Simulation summary

Zr2AtCl5 (Amm2) by r2SCAN+rVV10 -> electron DOS effective mass 3.3 m_e, 300 K effective density of conduction-band states N_C 1.5e+20 cm^-3, splitting between the lowest and second-lowest conduction bands 0.13 eV, hole effective mass m_h* 0.22 m_e, density of states effective mass of holes 2.3 m_e, effective density of states at the valence band edge at 300 K 8.5e+19 cm^-3
Zn8AuCu2 (Imm2) by r2SCAN -> formation energy from the elements -0.08 eV atom⁻¹
CaNi5Si2 (Immm) by r2SCAN -> maximum ρλ over the transport axes 23.3 ×10⁻¹⁶ Ω m²
In4As3Te (I-42m) by r2SCAN+rVV10 -> In 5s contribution to N(E_F) in states per eV per In atom 0.18, In 5p contribution to N(E_F) in states per eV per In atom 0.17, As 4s contribution to N(E_F) in states per eV per As atom 0.10, As 4p contribution to N(E_F) in states per eV per As atom 0.14, Te 5s contribution to N(E_F) in states per eV per Te atom 0.056, Te 5p contribution to N(E_F) in states per eV per Te atom 0.16